Simulation summary

cubic SnCuPtNi in F-43m by r²SCAN → average Bader charge of Ni -0.04 e, average Bader charge of Pt -0.99 e, average Bader charge of Cu 0.23 e, average Bader charge of Sn 0.81 e